Within ωB97M(2)//PBE0-D3(BJ), the gas-phase reaction [BaCl2]2 → 2 BaCl2 (remark: not checked against measurements) is found to have an enthalpy of dissociation at 298 K of 235.5 kJ mol⁻¹. Within r2SCAN+rVV10, fluorinated monoclinic HfO2(-111), with 18.3 F per nm² (remark: the surface is metastable, as it has a lower form; a thin slab's edges, which may be those of its other face) is found to have a valence-band maximum (VBM) referenced to the vacuum level of -9.66 eV and an energy of the bottom of the conduction band, with the vacuum level as zero of -4.52 eV. Within transition-state theory on rev-vdW-DF2//r2SCAN+rVV10, the reaction [C3H8N]* + Hf(NMe2)4 → NMe2* + [C3H8N]Hf(NMe2)3* (Hf(NMe2)4 = tetrakis(dimethylamido)hafnium) at a full inhibitor layer of trimethylamine (bound by NMe3 → C3H8N* + ½ H2; 3.4 per nm²), less one molecule per cell, on bare W(110) (1.48 nm² cell, gas at 10 Pa) (remark: not checked against measurements; an unconfirmed saddle; the product can fall back, so it assumes a further step that takes 1 s; with estimated vibrations) is found to have a base-10 logarithm of the per-site net rate in s⁻¹ at 150 °C, assuming no competing reactions of -22.0, a base-10 logarithm of the per-site net rate in s⁻¹ at 250 °C, assuming no competing reactions of -21.5 and a base-10 logarithm of the per-site net rate in s⁻¹ at 350 °C, assuming no competing reactions of -21.2. The magnesium–phosphorus complex (MgSi–PSi) in alpha-quartz SiO₂ (space group No. 154) (charge -1, atom: Mg with 4 O at 1.86 to 1.97 Å, part of the defect) was studied in r2SCAN ΔSCF (remark: such values missed their lab check, which had only other elements; the frozen core may make Mg's shifts 10 to 20% too large), where its Mg 2p XPS chemical shift vs. Mg on the Si site (q = -2) equals 1.29 eV, its Mg 2p initial-state CLS vs. Mg_Si (q = -2) equals 1.25 eV and its Mg 2p XPS shift due to final-state effects (referenced to magnesium substituting for silicon in the -2 charge state) equals 0.04 eV. IrCuB (space group No. 43) (r2SCAN-optimized geometry with lattice parameters c < a < b) was studied in LAK, where its mean Fermi velocity v_F equals 4.73 ×10⁵ m/s. Within HSE06 on r2SCAN geometries, an O atom (bonded to 1 In, 1 Ga and 1 Zn; 2.78 Å from the defect) at an O vacancy holding two H (charge +2; as one H on metal and a hydroxyl; the missing O was bonded to 2 Ga and 2 Zn; nearest metals Ga at 1.8 Å, Ga at 1.9 Å, Zn at 2.6 Å, Zn at 3.4 Å and Zn at 3.6 Å) in low-density a-InGaZnO₄ (ρ = 5.24 g/cm³) (remark: such values missed their lab check; a learned potential made the glass; includes a lasting rearrangement of the glass) is found to have a NQCC C_Q for ¹⁷O of -5.61 MHz. Within PBEsol ΔSCF on r2SCAN+rVV10 geometries, a surface Al atom (bonded to 5 O; 1.5 Å below the adsorbate-free surface's top heavy atom; one of 2 alike) beside reacted SiHCl3 (split into Cl2HSi (on Al and O) and Cl (on Al)) on clean α-Al₂O₃(0001) surface (adsorption density 0.73 nm⁻²) (remark: its lab check passed, but had no case like this; its calibration, in a metal, may not carry over; other products may be lower) is found to have an Al 2p3/2 core-level binding energy (CLBE, from the surface's pre-adsorption vacuum level, aligned to one measured peak) of 78.69 eV. The reaction Si-O + HF → Si-F + H-O of one molecule with one Si-O bond in glassy MgSiO₃ (one representative site: d(Si–O) = 1.7 Å, attacked Si neighbors 4 O, leaving O neighbors 2 Si + 1 Mg, ∠Si–O–X = 110°, 111° from this bond) was studied in r2SCAN+rVV10 (remark: a learned potential made the glass), where its zero-point vibrational energy correction for the pre-reactive complex with respect to the separated molecule and glass equals 0.08 eV. a shorted capacitor of polar (Pca21) Hf0.5Zr0.5O2 (001) between Mo(110) electrodes (8 cation planes thick, ordered alloy, bcc Mo strained to fit the film, abrupt single-domain model, polarization counted from cubic fluorite, polarized from bottom to top, with one O vacancy between cation planes 3 and 4 from the bottom, on a site that is threefold in the bulk, one per 79 Å², neutral cell) was studied in r2SCAN+rVV10 (remark: not checked against measurements; the defect is spread over several sites), where its relaxed vacancy–Zr nearest-neighbor distance equals 2.32 Å, its relaxed vacancy–O nearest-neighbor distance equals 1.53 Å and its relaxed vacancy–Hf nearest-neighbor distance equals 2.25 Å. Within TASK on r2SCAN geometries, β-Ga₂O₃:Ge (C2/m, [Ge] = 9.5×10²⁰ cm⁻³, on 2.5% of Ga sites) (periodically repeated neutral dopants, site with 4 O neighbors and point symmetry m, r2SCAN lattice constants of the pristine host, no SOC) (remark: the same calculation in HSE06 missed its lab check; another form is close in energy, and other methods may prefer it) is found to have a calculated Δ(E_C − E_V) of the pristine host with the same density n of jellium-compensated electrons of -0.034 eV, an increase in the optical gap ΔE_g,opt (undoped host, equal electron density in jellium) of 0.953 eV, a Drude effective mass of the pure host with as many conduction electrons on a homogeneous positive background of 0.437 m₀ and an unscreened ħω_p (undoped host, same electron count, jellium background) of 1.73 eV. Within r2SCAN+rVV10, In-substituted wurtzite AlN (8.33% cation-site substitution) ((0001) film, biaxial strain ε = +3%, one quasi-random cation arrangement in an Al₄₄In₄N₄₈ cell) (remark: not checked against measurements) is found to have an ε_⊥^S (static, E ⊥ c) of 8.70 and a static dielectric constant parallel to c at constant strain, ε_∥^S of 10.12. the gas-phase dissociative ionization e⁻ + CrO2HEt → Cr(O)HEt⁺ (rearranged) + O + 2 e⁻ was studied in CCSD(T)//ωB97X-D3(BJ) (remark: not checked against measurements; a large triples correction), where its thermochemical onset at 0 K equals 12.52 eV. Within B2GP-PLYP-D3(BJ)//ωB97X-D3(BJ), the gas-phase DEA channel Te(SiH₃)Cl + e⁻ → TeCl⁻ + SiH₃ (remark: not checked against measurements) is found to have a thermochemical onset at 0 K of 0.25 eV. Within PBE0-D3(BJ)/SMD//B3LYP-D4, the breaking of the silicon-silicon bond in SiF₃-SiH₃ (a molecular model of silicon) by the OH⁻ ion in water (3 extra explicit H2O, [etchant] = 1 M, associative alternative to the lowest pathway found) (remark: this method missed its lab check; rough, as a constrained structure stands in for a saddle) is found to have a Gibbs energy of activation at 25 °C taken as the largest increase from the reactants or any preceding minimum of 76.7 kJ mol⁻¹. Si on Hf's site paired with one Hf vacancy in HfSi (space group Pnma) was studied in PBEsol + transition-state theory with r2SCAN vibrations (remark: the same calculation in r2SCAN missed its lab check on diffusion in compounds; a lower path may exist), where its lg D of the migrating defect in the [001] direction (c axis), D in cm² s⁻¹, 300 °C equals -29.6. Within r2SCAN ΔSCF on r2SCAN+rVV10 geometries, a C atom (in C8H8O2Ru; bonded to O and Ru, and to Cu of the surface; one of 2 alike) of reacted tricarbonyl(1,3-cyclohexadiene)ruthenium (split into C8H8O2Ru (on Cu) and CO (on Cu)) on bare Cu(111) slab (adsorption density 1.14 nm⁻²) (remark: not checked against measurements; other products may be lower) is found to have a core-level C 1s binding-energy shift (relative to C bonded to O and Ru in gaseous Ru(chd)(CO)3, after adding the adsorbate-free surface's work function) of -2.10 eV, an initial-state part of the C 1s shift (relative to C bonded to O and Ru in gaseous Ru(chd)(CO)3, after adding the adsorbate-free surface's work function) of 0.57 eV and a final-state (screening) part of the C 1s shift (relative to C bonded to O and Ru in gaseous Ru(chd)(CO)3, after adding the adsorbate-free surface's work function) of -2.67 eV.